{"formula": "2H-AlN", "case": "Sb incorporated on the N sublattice (Sb_N), charge -1, spin 1/2, about Cs symmetry, nucleus: Al with 4 N at 1.90 to 1.94 Å, 3.24 Å from the atom with the most spin", "xc": "r2SCAN on HSE06 geometries", "remark": "the isotropic part lacks core polarization", "a_iso(²⁷Al) [MHz]": 42.1, "axial part b of the aluminum-27 hyperfine interaction (A∥ = A_iso + 2b) [MHz]": 1.13}
{"formula": "sapphire (Al₂O₃)", "case": "F–La defect pair (F_O–La_Al), charge 0, spin 1/2, about C1 symmetry, nucleus: Al with 5 O at 1.81 to 2.03 Å, with the most spin", "xc": "r2SCAN on HSE06 geometries", "remark": "this charge is never the stable one; the isotropic part lacks core polarization", "a_iso(²⁷Al) [MHz]": 665, "axial part b of the aluminum-27 hyperfine interaction (A∥ = A_iso + 2b) [MHz]": 30.7}